Compound, Symmetry, Method, Result
NH4SnI3, "R3m, #160", HSE06, computed least direct gap 0.98 eV
KTiF4, "P4/mmm, #123", PBEsol, width W of the frontier d bands 1.69 eV; strongest hopping in the frontier d bands 0.209 eV; spread of the frontier d orbitals' levels 0.05 eV